DFT results

With r²SCAN+rVV10, we obtain for tetragonal Eu4Bi2O (I4/mmm) an Im ε_inter at ħω = 0.5 eV of 16, an Im ε_inter at ħω = 0.75 eV of 15, an Im ε_inter at ħω = 1 eV of 11, an Im ε_inter at ħω = 1.25 eV of 5.9, an Im ε_inter at ħω = 1.5 eV of 5.9 and an Im ε_inter at ħω = 2 eV of 5.8.